Calculated properties

## amorphous InZnO_x (In/Zn = 1/2), O atom (of a hydroxyl; neighbours Zn at 1.99 Å (which has 4 O), Zn at 2.00 Å (4 O), Zn at 2.15 Å (4 O); H at 0.987 Å; 0.99 Å from the defect) at interstitial H (charge +1; as a hydroxyl; nearest metals Zn at 2.3 Å, Zn at 2.5 Å, Zn at 2.5 Å, In at 2.6 Å and Zn at 2.7 Å), broadening = 1 eV, energy calibrated to expt. ZnO peak
r²SCAN with a full core hole results
remark: not checked against measurements; a learned potential made the glass
O K-edge absorption cross section at the 1st of 4 peaks: 0.99 Mb
O K-edge absorption cross section at the 2nd of 4 peaks: 1.16 Mb
peak absorption cross section σ$_{peak}$ at the oxygen K edge (3rd peak out of 4): 0.51 Mb
maximum cross-section of the 4th of 4 peaks in the O K-edge absorption spectrum: 0.47 Mb

## GaN(10-10) with all outermost Ga and N atoms singly capped by F and H respectively, etch step *GaF + *N + HF(g) + HF(g) → *GaF-F + *N-H + HF(g) (HF splitting its H-F bond over GaF and N, with a second HF as the proton's relay), simulation box with 0.99 nm² in-plane area
r²SCAN+rVV10 results
slab HOMO energy vs. vacuum before the reaction step: -8.09 eV
energy of the lowest unoccupied state of the initial slab, referenced to vacuum: -5.20 eV
highest occupied eigenvalue of the reacted slab, referenced to the vacuum level, with no gas-phase products present: -8.24 eV
E$_{LUMO}$ − E$_{vac}$ of the slab (after the step, any gaseous product desorbed): -5.34 eV

## interstitial carbon near the 4H-SiC(11-20)/SiO$_{2}$ interface, located 0.7 Å inside the amorphous SiO$_{2}$ layer from interface 2, coordinated by 1 C + 1 O at charge +2 and by 1 O + 2 Si at charge -2
DFT (r2SCAN) results
remark: one site in one model; shallow levels aren't counted; includes a wider rearrangement of the stack
thermodynamically stable charge state with E$_{F}$ at the 4H-SiC valence band maximum: 2 e
stable charge state at the CBM of 4H-SiC: 0.00 e

## monoclinic zirconium dioxide, Ti-Si pair ($\mathrm{Ti_{Zr}}$–$\mathrm{Si_{Zr}}$), charge -1, spin 1/2, about C1 symmetry, nucleus: Zr with 7 O at 2.06 to 2.29 Å, 3.34 Å from the atom with the most spin
r²SCAN on HSE06 geometries results
spin-up minus spin-down electron count in the atom's Voronoi cell: 0.006 electrons

## amorphous In-Ga-Zn-O (In:Ga:Zn = 1:3:2), O atom (bonded to 1 Ga and 2 Zn; 3.14 Å from the defect) at an O vacancy holding one H (charge +1; as H on metal; the missing O was bonded to 2 Ga and 1 Zn; nearest metals Ga at 1.8 Å, Zn at 2.0 Å, Ga at 2.8 Å, Zn at 3.3 Å and Ga at 3.5 Å)
LAK on r²SCAN geometries results
remark: such values missed their lab check; a learned potential made the glass; includes a lasting rearrangement of the glass; the sign means little, as η is near 1
¹⁷O quadrupolar coupling constant C_Q: 3.37 MHz

## reaction AlH(iPr-amd)* → AlH* + iPr-amd* on Al-terminated NiAl(100), iPr-amd: N,N'-diisopropylacetamidinate
optB88-vdW//rev-vdW-DF2 results
remark: this method puts whole depositions too far uphill
reaction energy for separately adsorbed reactants and products: -0.31 eV

## the aqueous reaction H14F2Si10 (SMILES F[Si]1(F)[SiH]2[SiH2][SiH]3[SiH2][SiH]([SiH2]2)[SiH2][SiH]1[SiH2]3) + S(O)2(OH)(OOH) → H14F2OSi10 (SMILES F[Si]1(F)O[SiH]2[SiH2][SiH]3[SiH2][SiH]([SiH2]2)[SiH2][SiH]1[SiH2]3) + H2SO4, undissociated molecules at 1 mol/L in pure water, no explicit solvent
LC-ωPBE-D3(BJ)/SMD//B3LYP-D4 results
remark: checked against only a few measurements
Gibbs free energy of reaction at 25 °C: -534.0 kJ/mol

## orthorhombic MoN (molybdenum mononitride) [Pnma], vacancy-mediated migration of Bi, Mo-site substitution plus Mo vacancy, b < c < a cell convention
DFT (r2SCAN) results
remark: a structure wasn't relaxed in its final electronic state
q$_{Bader}$(Bi) at the transition state: 1.47 e
m_Bi at the TS: 0.03 Bohr magnetons
relaxation volume at the saddle point: 9.7 Å³
shortest Bi-N interatomic distance at the saddle point: 2.25 angstrom
shortest Bi-Mo interatomic distance at the saddle point: 2.68 angstrom